Simulation summary

Calculations on the (001) surface of Li3RhH6 [Pnma] (ending in H over Li, 2 H and Rh) with r²SCAN yield a height of occupied surface states above the valence-band maximum (VBM) of 0.14 eV and a mean of the two principal surface stresses (tension positive) of 0.4 N/m. With r2SCAN+rVV10, we obtain for the (20-1) face of C10H10Cl4MnN2 [C2/c] (top layer H, then CH) a height of occupied surface states above the valence-band maximum (VBM) of 0.15 eV and a mean of the two principal surface stresses (tension positive) of 0.2 N/m. Calculations on the (100) surface of Cs2ZnCl4 [Pnma] (ending in Cs over 2 Cl, Cl, Zn and Cs) with r2SCAN+rVV10 yield a height of occupied surface states above the valence-band maximum (VBM) of 0.70 eV and a mean of the two principal surface stresses (tension positive) of 0.1 N/m. With r²SCAN, we obtain for the (10-14) face of BaMg(CO3)2 [R-3m] (top layer O, then 2 O) a height of occupied surface states above the valence-band maximum (VBM) of 0.12 eV and a mean of the two principal surface stresses (tension positive) of 1.2 N/m. With r2SCAN+U, we obtain for the (100) face of BaY2CoO5 [Pnma] (top layer 2 O, then Y) a height of occupied surface states above the valence-band maximum (VBM) of 0.36 eV and a mean of the two principal surface stresses (tension positive) of -0.1 N/m. Calculations on the (01-12) face of ordered Mg0.5Cd0.5O [R-3m] (top layer O, then MgCd) with r²SCAN yield a height of occupied surface states above the valence-band maximum (VBM) of 0.77 eV and a mean of the two principal surface stresses (tension positive) of 0.1 N/m. Calculations on the (20-1) face of Bi2(SO4)3 [C2/c] (top layer O, then O and 2 O) with r²SCAN yield a height of occupied surface states above the valence-band maximum (VBM) of 0.31 eV, a surface LUMO depth below the bulk conduction band minimum of 0.30 eV and a mean of the two principal surface stresses (tension positive) of 0.6 N/m. Calculations on the (101) face of Ba2SiS4 [Pnma] (top layer 2 S, then Ba and S) with r2SCAN+rVV10 yield a height of occupied surface states above the valence-band maximum (VBM) of 0.54 eV, a surface LUMO depth below the bulk conduction band minimum of 0.36 eV and a mean of the two principal surface stresses (tension positive) of 0.3 N/m. With r²SCAN, we obtain for the (011) face of γ-TeO2 (top layer Te, then 2 O) a height of occupied surface states above the valence-band maximum (VBM) of 0.12 eV and a mean of the two principal surface stresses (tension positive) of 0.8 N/m. With r2SCAN+rVV10, we obtain for the (100) surface of RbCdBr3 [Pnma] (ending in Br over Rb) a height of occupied surface states above the valence-band maximum (VBM) of 0.67 eV and a mean of the two principal surface stresses (tension positive) of 0.2 N/m. With r²SCAN, we obtain for the (001) face of Ca2V2O7 [P-1] (top layer O, then O and O) a height of occupied surface states above the valence-band maximum (VBM) of 0.81 eV and a mean of the two principal surface stresses (tension positive) of 0.9 N/m. With r²SCAN, we obtain for the (10-10) face of BeO [P63/m] (top layer BeO, then Be) a height of occupied surface states above the valence-band maximum (VBM) of 0.29 eV, a surface LUMO depth below the bulk conduction band minimum of 0.50 eV and a mean of the two principal surface stresses (tension positive) of 0.5 N/m.